tetragonal Ca4Tl3Sn in P4/mmm by r²SCAN -> Ca 3d contribution to N(E_F) in states per eV per Ca atom 0.28, Tl 6s contribution to N(E_F) in states per eV per Tl atom 0.054, Tl 6p contribution to N(E_F) in states per eV per Tl atom 0.51, Sn 5s contribution to N(E_F) in states per eV per Sn atom 0.051, Sn 5p contribution to N(E_F) in states per eV per Sn atom 0.51
triclinic C20H19N in P-1 by r²SCAN+rVV10 -> nitrogen electric field gradient (V_zz) -9.64 ×10²¹ V/m², η_Q(N) 0.23, absolute value of the nuclear quadrupole coupling constant of nitrogen 4.77 MHz, highest N NQR frequency 3.85 MHz
orthorhombic TiCoIn in Cmcm by r²SCAN -> CIELAB lightness L* 82, redness (a*) -1, CIELAB b* -2, metric chroma C*_ab 2
orthorhombic Rb2PdBr3Cl in Amm2 by r²SCAN+rVV10 shifted to the HSE06 gap -> n_∞ 1.78, electronic part of the relative permittivity (ε_el) 3.16, refractive index at 589 nm 1.83, optical birefringence (λ → ∞) 0.247, 589 nm birefringence 0.305, direct absorption edge (α = 1 μm⁻¹) 3.60 eV
orthorhombic Au2SnP2 in Cmcm by r²SCAN -> formation enthalpy -0.13 eV/atom
orthorhombic Sc3Cu4Sn2Si2 in Immm by r²SCAN -> Fermi-level density of states g(E_F) in the presence of SOC 0.19 per eV per atom
tetragonal MgZrBi in P4/nmm by r²SCAN -> electron occupation of the 4d subshell per zirconium atom 3.4, E_F-referenced center of mass of the occupied Zr 4d partial DOS -1.32 eV, electron occupation of the 6s subshell per bismuth atom 1.8, E_F-referenced center of mass of the occupied Bi 6s partial DOS -11.12 eV, electron occupation of the 6p subshell per bismuth atom 4.2, E_F-referenced center of mass of the occupied Bi 6p partial DOS -2.76 eV
NiPt in P2/m by r²SCAN -> electronic DOS at the Fermi energy 0.67 per eV per atom
Y4GeSe3 in Cmmm by r²SCAN -> optical absorption per unit volume of a small spherical particle in water between 400 and 700 nm 17 μm²/μm³, optical absorption per unit volume of a small spherical particle in water between 700 and 1350 nm 20 μm²/μm³
Ta4MoC4 in I4/m by r²SCAN -> avg. Bader charge (Ta) 1.78 e, avg. Bader charge (Mo) 0.67 e, avg. Bader charge (C) -1.95 e
Ba2GaAl2 in C2/m by r²SCAN -> average Bader volume of Ba 32.0 Å3, average Bader volume of Ga 36.8 Å3, average Bader volume of Al 31.3 Å3
monoclinic SrTaO2N in Cc by r²SCAN -> elastic constant C44 112 GPa, elastic constant C55 110 GPa, elastic constant C66 116 GPa, elastic constant C15 8.2 GPa, elastic constant C25 1.0 GPa, elastic constant C35 3.9 GPa